compound & symmetry & system & functional & result \\
\hline
Zn$_4$SnSiO$_8$ & I$\bar{4}$ & -0.5% biaxial strain in the (110) plane & PET-OMat-S (machine-learned potential) & strain-induced change in total energy 0.355 meV per atom; average in-plane stress (σ$_{xx}$ + σ$_{yy}$)/2 (tensile > 0) -0.866 GPa \\
titanium mononitride & - & -2.4% uniaxial strain along [111] & MEAM (force field) & strain-induced change in total energy 6.425 meV per atom; longitudinal stress in uniaxial tension (+) or compression (−) -8.721 GPa \\
GaAlBP$_3$ & C222$_1$ & +1.5% shear strain between [010] and [001] & PET-OMat-S (machine-learned potential) & strain-induced change in total energy 0.982 meV per atom; σ$_{shear}$ 1.198 GPa \\
calcium sulphate & F$\bar{4}$3m & +1% uniaxial strain along [001] & PBEsol & strain-induced change in total energy 0.066 meV per atom; longitudinal stress in uniaxial tension (+) or compression (−) 0.087 GPa \\
ScGaO$_3$ & P6$_3$/mmc & +2% uniaxial strain along [0001], other dimensions held & PBEsol & strain-induced change in total energy 3.354 meV per atom; longitudinal stress in uniaxial tension (+) or compression (−) 5.281 GPa \\
WMoS$_2$Se$_2$ & - & 2D sheet, +0.75% biaxial strain in its plane & Stillinger-Weber (force field) & strain-induced change in total energy 1.484 meV per atom; average in-plane stress (tensile positive) 1.045 N/m \\
γ-bismuth pyrostannate & - & +1% uniaxial strain along [001] & PBE & strain-induced change in total energy 0.818 meV per atom; longitudinal stress in uniaxial tension (+) or compression (−) 1.938 GPa \\
Sn$_2$SO & - & 2D sheet, +1% biaxial strain in its plane & PET-MAD-S 1.6+D3(BJ) (machine-learned potential) & strain-induced change in total energy 0.987 meV per atom; average in-plane stress (tensile positive) 0.372 N/m \\
In2PAs & R3m & +3% biaxial strain in the (0001) plane & PBEsol & strain-induced change in total energy 17.69 meV per atom; average in-plane stress (σ$_{xx}$ + σ$_{yy}$)/2 (tensile > 0) 3.399 GPa \\
YInSc$_5$N$_7$ & Cm & +2% biaxial strain in the (001) plane, other dimensions held & PET-OMAD-S (machine-learned potential) & strain-induced change in total energy 12.95 meV per atom; average in-plane stress (σ$_{xx}$ + σ$_{yy}$)/2 (tensile > 0) 8.404 GPa \\
SnGeO$_3$ & C2/m & +1.5% biaxial strain in the (001) plane & PET-OMat-S+D3(BJ) (machine-learned potential) & strain-induced change in total energy 3.511 meV per atom; average in-plane stress (σ$_{xx}$ + σ$_{yy}$)/2 (tensile > 0) 2.771 GPa \\
In$_4$PAs$_3$ & Pmm2 & +2.4% biaxial strain in the (001) plane & vdW-DF-cx & strain-induced change in total energy 6.617 meV per atom; average in-plane stress (σ$_{xx}$ + σ$_{yy}$)/2 (tensile > 0) 1.542 GPa \\
Al$_5$P$_3$As$_2$ & R3m & +2% uniaxial strain along [0001], other dimensions held & GFN1-xTB (tight binding) & strain-induced change in total energy 3.399 meV per atom; longitudinal stress in uniaxial tension (+) or compression (−) 2.482 GPa \\
AuCuSnBi & P2/m & +1.6% uniaxial strain along [010], other dimensions held & MACE-MPA-0 (machine-learned potential) & strain-induced change in total energy 1.549 meV per atom; longitudinal stress in uniaxial tension (+) or compression (−) 1.333 GPa \\
Ti$_6$CN$_5$ & P2/m & +0.8% biaxial strain in the (001) plane & GFN1-xTB (tight binding) & strain-induced change in total energy 1.847 meV per atom; average in-plane stress (σ$_{xx}$ + σ$_{yy}$)/2 (tensile > 0) 3.134 GPa \\
zirconium dioxide & P4$_2$/nmc & -1.5% biaxial strain in the (001) plane & PBEsol & strain-induced change in total energy 9.551 meV per atom; average in-plane stress (σ$_{xx}$ + σ$_{yy}$)/2 (tensile > 0) -8.949 GPa \\